First-principles data

- Ba₂AgAu₃In₄ [P4̄m2, No. 115]: r2SCAN unscreened free-carrier plasma energy ħω_p 4.28 eV, lowest principal unscreened plasma frequency 3.58 eV, lowest plasmon energy 9.80 eV, −Re(ε)/Im(ε) at a wavelength of 633 nm 0.76, solar absorptance of an opaque sample 35 %, visible light transmittance of a 10 nm film 31 %
- LaPt2Zn4 [P42/mnm]: r2SCAN unscreened free-carrier plasma energy ħω_p 4.66 eV, lowest principal unscreened plasma frequency 4.30 eV, lowest plasmon energy 12.13 eV, −Re(ε)/Im(ε) at a wavelength of 633 nm 0.42, solar absorptance of an opaque sample 39 %, visible light transmittance of a 10 nm film 29 %
- Mg3TiPt4 [P4/mmm]: r2SCAN unscreened free-carrier plasma energy ħω_p 5.37 eV, lowest principal unscreened plasma frequency 4.75 eV, −Re(ε)/Im(ε) at a wavelength of 633 nm 0.52, solar absorptance of an opaque sample 33 %, visible light transmittance of a 10 nm film 27 %, average imaginary part of the interband relative permittivity (800–2500 nm) 44
- Zn₂Ga₂Sn [I4/mmm, No. 139]: r2SCAN unscreened free-carrier plasma energy ħω_p 8.80 eV, lowest principal unscreened plasma frequency 6.80 eV, lowest plasmon energy 13.27 eV, −Re(ε)/Im(ε) at a wavelength of 633 nm 1.3, solar absorptance of an opaque sample 15 %, visible light transmittance of a 10 nm film 9 %
- La₂Pd₃Ga₄Sn [P4̄m2, No. 115]: r2SCAN unscreened free-carrier plasma energy ħω_p 4.12 eV, lowest principal unscreened plasma frequency 2.56 eV, lowest plasmon energy 12.81 eV, −Re(ε)/Im(ε) at a wavelength of 633 nm 0.16, solar absorptance of an opaque sample 41 %, visible light transmittance of a 10 nm film 26 %
- Zr2VAg [P4/mmm]: r2SCAN unscreened free-carrier plasma energy ħω_p 3.23 eV, lowest principal unscreened plasma frequency 2.48 eV, lowest plasmon energy 13.10 eV, −Re(ε)/Im(ε) at a wavelength of 633 nm 0.03, solar absorptance of an opaque sample 44 %, visible light transmittance of a 10 nm film 24 %
- MgCo₆P₄ [P6̄m2, No. 187]: r2SCAN unscreened free-carrier plasma energy ħω_p 2.33 eV, solar absorptance of an opaque sample 49 %, visible light transmittance of a 10 nm film 25 %, average imaginary part of the interband relative permittivity (800–2500 nm) 29
- Pd₅AgTe [P4/mmm, No. 123]: r2SCAN unscreened free-carrier plasma energy ħω_p 5.01 eV, lowest principal unscreened plasma frequency 4.53 eV, −Re(ε)/Im(ε) at a wavelength of 633 nm 0.34, solar absorptance of an opaque sample 35 %, visible light transmittance of a 10 nm film 24 %, average imaginary part of the interband relative permittivity (800–2500 nm) 39
- Rh₅Al₂Si [Pbam, No. 55]: r2SCAN unscreened free-carrier plasma energy ħω_p 2.73 eV, lowest principal unscreened plasma frequency 2.24 eV, lowest plasmon energy 20.58 eV, solar absorptance of an opaque sample 39 %, visible light transmittance of a 10 nm film 16 %, spectral width of the indefinite-permittivity range 0.00 eV
- La₂Rh₅GaB₂ [P4/mbm, No. 127]: r2SCAN unscreened free-carrier plasma energy ħω_p 3.98 eV, lowest principal unscreened plasma frequency 3.57 eV, lowest plasmon energy 12.99 eV, solar absorptance of an opaque sample 49 %, visible light transmittance of a 10 nm film 28 %, spectral width of the indefinite-permittivity range 0.00 eV
- La₅Ga₄Al [P4/mmm, No. 123]: r2SCAN unscreened free-carrier plasma energy ħω_p 3.48 eV, lowest principal unscreened plasma frequency 3.23 eV, lowest plasmon energy 12.45 eV, onset of interband transitions 0.40 eV, −Re(ε)/Im(ε) at a wavelength of 633 nm 0.13, solar absorptance of an opaque sample 37 %
- Ba₂AuZnGe₂ [P6̄m2, No. 187]: r2SCAN unscreened free-carrier plasma energy ħω_p 3.20 eV, lowest principal unscreened plasma frequency 0.54 eV, lowest plasmon energy 10.75 eV, −Re(ε)/Im(ε) at a wavelength of 633 nm 0.05, solar absorptance of an opaque sample 54 %, visible light transmittance of a 10 nm film 40 %
- Y₄Pd₂Ga₅ [P2/m, No. 10]: r2SCAN unscreened free-carrier plasma energy ħω_p 4.07 eV, lowest principal unscreened plasma frequency 3.20 eV, lowest plasmon energy 13.16 eV, −Re(ε)/Im(ε) at a wavelength of 633 nm 0.42, solar absorptance of an opaque sample 37 %, visible light transmittance of a 10 nm film 29 %
- Ca₃In₈ [C2/m, No. 12]: r2SCAN unscreened free-carrier plasma energy ħω_p 5.30 eV, lowest principal unscreened plasma frequency 4.07 eV, lowest plasmon energy 11.35 eV, −Re(ε)/Im(ε) at a wavelength of 633 nm 0.44, solar absorptance of an opaque sample 29 %, visible light transmittance of a 10 nm film 19 %
- SrCa5Pd6 [Immm]: r2SCAN unscreened free-carrier plasma energy ħω_p 4.25 eV, lowest principal unscreened plasma frequency 4.20 eV, lowest plasmon energy 9.69 eV, −Re(ε)/Im(ε) at a wavelength of 633 nm 1.3, solar absorptance of an opaque sample 33 %, visible light transmittance of a 10 nm film 47 %
- Y6MgIn [P4/mmm]: r2SCAN unscreened free-carrier plasma energy ħω_p 2.54 eV, lowest principal unscreened plasma frequency 2.27 eV, lowest plasmon energy 12.18 eV, −Re(ε)/Im(ε) at a wavelength of 633 nm 0.50, solar absorptance of an opaque sample 43 %, visible light transmittance of a 10 nm film 37 %
- C40 TaGe₂ [P6₄22, No. 181]: r2SCAN unscreened free-carrier plasma energy ħω_p 3.83 eV, lowest plasmon energy 19.87 eV, solar absorptance of an opaque sample 45 %, visible light transmittance of a 10 nm film 12 %, spectral width of the indefinite-permittivity range 0.00 eV, average imaginary part of the interband relative permittivity (800–2500 nm) 28
- Sr₂RhAu₃In₄ [P4̄m2, No. 115]: r2SCAN unscreened free-carrier plasma energy ħω_p 4.53 eV, lowest principal unscreened plasma frequency 2.60 eV, lowest plasmon energy 10.37 eV, −Re(ε)/Im(ε) at a wavelength of 633 nm 0.80, solar absorptance of an opaque sample 33 %, visible light transmittance of a 10 nm film 33 %
- Mg₅Pd₄Au [P4/mmm, No. 123]: r2SCAN unscreened free-carrier plasma energy ħω_p 6.67 eV, lowest principal unscreened plasma frequency 6.46 eV, lowest plasmon energy 14.02 eV, −Re(ε)/Im(ε) at a wavelength of 633 nm 1.6, solar absorptance of an opaque sample 21 %, visible light transmittance of a 10 nm film 40 %
- Sc₄Pd₂PtAu [R3̄m, No. 166]: r2SCAN unscreened free-carrier plasma energy ħω_p 5.19 eV, lowest principal unscreened plasma frequency 5.13 eV, lowest plasmon energy 11.72 eV, −Re(ε)/Im(ε) at a wavelength of 633 nm 0.92, solar absorptance of an opaque sample 37 %, visible light transmittance of a 10 nm film 59 %
- Sc₆AuC₄ [Cmcm, No. 63]: r2SCAN unscreened free-carrier plasma energy ħω_p 2.09 eV, lowest principal unscreened plasma frequency 0.92 eV, lowest plasmon energy 12.65 eV, solar absorptance of an opaque sample 53 %, visible light transmittance of a 10 nm film 29 %, spectral width of the indefinite-permittivity range 0.11 eV
- MgCu2Au8 [C2/m]: r2SCAN unscreened free-carrier plasma energy ħω_p 7.25 eV, lowest principal unscreened plasma frequency 6.97 eV, −Re(ε)/Im(ε) at a wavelength of 633 nm 1.8, solar absorptance of an opaque sample 22 %, visible light transmittance of a 10 nm film 45 %, spectral width of the indefinite-permittivity range 0.00 eV
- SrLa2SnC [P4/mmm]: r2SCAN unscreened free-carrier plasma energy ħω_p 1.52 eV, lowest principal unscreened plasma frequency 1.38 eV, lowest plasmon energy 6.91 eV, solar absorptance of an opaque sample 57 %, visible light transmittance of a 10 nm film 33 %, spectral width of the indefinite-permittivity range 0.00 eV
- BaSrMgGa [F4̄3m, No. 216]: r2SCAN unscreened free-carrier plasma energy ħω_p 3.77 eV, lowest plasmon energy 9.38 eV, −Re(ε)/Im(ε) at a wavelength of 633 nm 0.31, solar absorptance of an opaque sample 39 %, visible light transmittance of a 10 nm film 28 %, average imaginary part of the interband relative permittivity (800–2500 nm) 26
- Ca₄Ga₃Si [Pmm2, No. 25]: r2SCAN unscreened free-carrier plasma energy ħω_p 3.01 eV, lowest principal unscreened plasma frequency 1.90 eV, lowest plasmon energy 12.42 eV, solar absorptance of an opaque sample 53 %, visible light transmittance of a 10 nm film 30 %, spectral width of the indefinite-permittivity range 0.02 eV
- NbV2Ir [Ama2]: r2SCAN unscreened free-carrier plasma energy ħω_p 3.91 eV, lowest principal unscreened plasma frequency 3.85 eV, lowest plasmon energy 10.46 eV, −Re(ε)/Im(ε) at a wavelength of 633 nm 0.13, solar absorptance of an opaque sample 34 %, visible light transmittance of a 10 nm film 11 %
- Cu₈Zn₂Al [Immm, No. 71]: r2SCAN unscreened free-carrier plasma energy ħω_p 7.71 eV, lowest principal unscreened plasma frequency 7.21 eV, lowest plasmon energy 11.23 eV, −Re(ε)/Im(ε) at a wavelength of 633 nm 3.2, solar absorptance of an opaque sample 18 %, visible light transmittance of a 10 nm film 47 %
- La₆Rh₂Sn [C2/m, No. 12]: r2SCAN unscreened free-carrier plasma energy ħω_p 2.86 eV, lowest principal unscreened plasma frequency 2.69 eV, lowest plasmon energy 10.99 eV, −Re(ε)/Im(ε) at a wavelength of 633 nm 0.11, solar absorptance of an opaque sample 41 %, visible light transmittance of a 10 nm film 24 %
- Sc8NSe3S3 [R-3m]: r2SCAN unscreened free-carrier plasma energy ħω_p 2.30 eV, lowest principal unscreened plasma frequency 1.56 eV, lowest plasmon energy 18.32 eV, −Re(ε)/Im(ε) at a wavelength of 633 nm 0.33, solar absorptance of an opaque sample 48 %, visible light transmittance of a 10 nm film 48 %
- Mg2Au3Al2 [C2/m]: r2SCAN unscreened free-carrier plasma energy ħω_p 7.10 eV, lowest principal unscreened plasma frequency 6.89 eV, lowest plasmon energy 10.55 eV, −Re(ε)/Im(ε) at a wavelength of 633 nm 0.86, solar absorptance of an opaque sample 25 %, visible light transmittance of a 10 nm film 25 %
- CaPdAs [Pnma, No. 62]: r2SCAN unscreened free-carrier plasma energy ħω_p 3.71 eV, lowest principal unscreened plasma frequency 2.77 eV, lowest plasmon energy 1.87 eV, width Δ(ħω) of the transparency band above the plasmon 0.00 eV, solar absorptance of an opaque sample 54 %, visible light transmittance of a 10 nm film 61 %
- Ta2VB6 [P6/mmm]: r2SCAN unscreened free-carrier plasma energy ħω_p 6.32 eV, lowest principal unscreened plasma frequency 6.17 eV, lowest plasmon energy 23.96 eV, −Re(ε)/Im(ε) at a wavelength of 633 nm 0.49, solar absorptance of an opaque sample 32 %, visible light transmittance of a 10 nm film 27 %